Simulation summary

According to r2SCAN meta-GGA, Y6IrO12 (space group R-3) has a magnetization M of 0.00 μ_B/atom.

At the r2SCAN+rVV10 level, Sc3Te2Se2 (space group C2/m) shows a magnetization M of 0.00 μ_B/atom.

According to rev-vdW-DF2, FeSbSe (space group P2_1/c) has a magnetization M of 0.00 μ_B/atom.

According to r2SCAN meta-GGA, YSi2 (space group Cmmm) has a magnetization M of 0.00 μ_B/atom.

At the r2SCAN meta-GGA level, Ca2Fe2N3 (space group C2/m) shows a magnetization M of 0.00 μ_B/atom.

At the HSE06 hybrid DFT level, α-Bi2O3 (space group P2_1/c) shows a magnetization M of 0.00 μ_B/atom.

At the r2SCAN+rVV10 level, Li2CdSnSe4 (space group Pmn2_1) shows a magnetization M of 0.00 μ_B/atom.

At the r2SCAN meta-GGA level, K3VO4 (space group P2_13) shows a magnetization M of 0.00 μ_B/atom.

At the PBE0 level, Sr12Al14O33 (space group I-4) shows a magnetization M of 0.00 μ_B/atom.

According to r2SCAN meta-GGA, AgZn2InTe4 (space group I-42m) has a magnetization M of 0.00 μ_B/atom.

At the r2SCAN meta-GGA level, ZrSnO3 (space group R-3) shows a magnetization M of 0.00 μ_B/atom.

At the PBE0 level, Sr3Hf2O7 (space group Ccce) shows a magnetization M of 0.00 μ_B/atom.

According to HSE06+D3, Bi4In2S9 (space group P-3c1) has a magnetization M of 0.00 μ_B/atom.

At the r2SCAN meta-GGA level, LiSc2Pt2 (space group Immm) shows a magnetization M of 0.00 μ_B/atom.

According to r2SCAN+rVV10, Mg5TeSe4 (space group I-4m2) has a magnetization M of 0.00 μ_B/atom.

At the optB86b-vdW level, TiW7 (space group R-3m) shows a magnetization M of 0.00 μ_B/atom.

At the r2SCAN meta-GGA level, Rh2O3(II)-type In2O3 shows a magnetization M of 0.00 μ_B/atom.

According to r2SCAN meta-GGA, LaBiF6 (space group Amm2) has a magnetization M of 0.00 μ_B/atom.

At the r2SCAN meta-GGA level, Ag2BeSiTe4 (space group I-42m) shows a magnetization M of 0.00 μ_B/atom.

According to r2SCAN+U+rVV10, FeVSbO6 (space group P4_2nm) has a magnetization M of 0.00 μ_B/atom.

At the r2SCAN meta-GGA level, scheelite-type BaMoO4 (space group I4_1/a) shows a magnetization M of 0.00 μ_B/atom.

At the r2SCAN meta-GGA level, LaCuO3 (space group R-3c) shows a magnetization M of 0.00 μ_B/atom.

According to r2SCAN meta-GGA, Fe8Ir (space group I4/mmm) has a magnetization M of 2.50 μ_B/atom.

At the r2SCAN meta-GGA level, TaIr4Al3 (space group P4/mmm) shows a magnetization M of 0.00 μ_B/atom.